DFT results

r2SCAN meta-GGA run on RbCr3S5 (space group C2/m) (remark: without LO-TO splitting) finished: highest-frequency Γ mode without LO–TO splitting = 376 cm⁻¹
r2SCAN+SOC run on BiInWO6 (space group #163), free holes finished: 900 K Seebeck coefficient when doped to 1e+18 carriers per cubic centimeter = 573 uV/K, 900 K Seebeck coefficient when doped to 1e+19 carriers per cubic centimeter = 377 uV/K, 900 K Seebeck coefficient when doped to 1e+20 carriers per cubic centimeter = 198 uV/K, 900 K Seebeck coefficient when doped to 1e+21 carriers per cubic centimeter = 90 uV/K
r2SCAN+SOC run on In2AsP (space group I-42d), holes (remark: The undoped crystal's own electrons and holes change the coefficient by 10 μV/K or more up to 10¹⁸ per cm³ at 600 K and up to 10¹⁹ at 900 K, and the second set's often at heavier doping and lower temperature too. Those values hang on the gap, and on giving electrons and holes the same relaxation time. r2SCAN usually makes a gap too narrow. HSE06 gives these bands a gap of 0.88 eV) finished: 300 K Seebeck coefficient when doped to 1e+18 carriers per cubic centimeter = 467 uV/K, 300 K Seebeck coefficient when doped to 1e+19 carriers per cubic centimeter = 275 uV/K, 300 K Seebeck coefficient when doped to 1e+20 carriers per cubic centimeter = 120 uV/K, 300 K Seebeck coefficient when doped to 1e+21 carriers per cubic centimeter = 45 uV/K
r2SCAN meta-GGA run on Sr2Zn2P3 (space group C2/m) finished: minimum P–P interatomic distance = 2.26 Å, minimum zinc–phosphorus bond distance d_min = 2.43 Å, minimum strontium–phosphorus bond distance d_min = 3.01 Å
r2SCAN meta-GGA run on MoO3 (space group #7) finished: highest polar LO phonon frequency = 1025 cm⁻¹
r2SCAN meta-GGA run on Ca2Zn2As3 (space group #12), for T = 300 K finished: median mean free path (MFP) of heat-conducting phonons = 20 nm, median group velocity v_g of the heat carriers = 2.4 km s⁻¹, median phonon lifetime (heat-carrying modes) = 8.3 ps
r2SCAN meta-GGA run on half-Heusler HoPdBi (remark: may be too low, without LO-TO splitting) finished: frequency of the highest phonon mode = 147 cm⁻¹
r2SCAN+rVV10 run on Ba2HI2F (space group #115), for T = 600 K finished: intragranular κ_lat along the a axis (grain size 100 nm) = 1.1 W/(m·K), κ_L along b in a single 100 nm grain = 1.1 W/(m·K), single-grain lattice thermal conductivity κ_l (c axis, 100 nm grain) = 0.63 W/(m·K)